Computed values

[PBE0 with 37% exact exchange] LiAgRa2F6 (Fm-3m), share: 37: PBE0 band gap with 37% exact exchange = 6.59 eV